Within ωB97X-D3(BJ), the gas-phase reaction Si(CH3)3(OCH3) + SiCl(OSiH3)3 → SiCl(CH3)3 + Si(OCH3)(OSiH3)3 (second reactant: a molecular model of a chloride; surface modeled: silica) is found to have a distance between the newly bonded Si and Cl atoms in the first product of 2.08 Å, a Mayer bond index for the Si-Cl bond formed in the first product of 1.09, a q_Hirshfeld(Si) in product 1 of 0.39 e, a r_Si–O (new bond in product 2) of 1.62 Å, a Si–O Mayer bond order in the second product (new bond) of 1.24 and a Hirshfeld charge of the reaction-site Si atom in the second product of 0.60 e.